Calculated properties

* (010)-oriented orthorhombic MnFe2Co surface (#44), 8.1 Å slab: GGA-PBE total magnetic moment per atom 2.25 μB per atom
* cubic TiFe3N (#221): GGA-PBEsol (remark: doubtful) total magnetic moment per atom 0.24 μB per atom
* (110)-oriented tetragonal ZrMnAuIn surface (#99), 7.4 Å slab: GGA-PBE total magnetic moment per atom 0.79 μB per atom
* CdCr2Se4 spinel: GGA-PBE total magnetic moment per atom 0.86 μB per atom [lab value: saturation moment per atom = 0.771 μB (spinel, 4 K)]
* (11-20)-oriented L11 CoPt surface, 6.7 Å slab: GGA-PBEsol total magnetic moment per atom 1.15 μB per atom
* (11-20)-oriented hexagonal Mn2BiAs surface (#187), 3.8 Å slab: WC total magnetic moment per atom 1.56 μB per atom
* (111)-oriented Cu3Au-type MnPt3 surface, 9.1 Å slab: r²SCAN total magnetic moment per atom 1.21 μB per atom
* FeSi (P63/mmc): GGA-PBE (remark: doubtful) total magnetic moment per atom 0.41 μB per atom [lab value: FeSi (phase not stated): saturation moment per atom = 0.1 μB (5 K, disordered alloy, per Fe atom, magnetisation measurements)]
* (110)-oriented tetragonal CoPdNi surface (#107), 7.3 Å slab: GGA-PBEsol total magnetic moment per atom 1.00 μB per atom
* (110)-oriented tetragonal Fe2CoNi surface (#123), 3.4 Å slab: vdW-DF-C09 total magnetic moment per atom 1.96 μB per atom
* TiNbO4, (100) surface slab, thickness ≈ 10 Å, indexed as {110} in the underlying tetragonal cell, Se substituted for the outermost O: GGA-PBEsol total magnetic moment per atom 0.06 μB per atom
* (010)-oriented orthorhombic CoNiF4 surface (#65), 6.7 Å slab: r2SCAN+rVV10 total magnetic moment per atom 0.83 μB per atom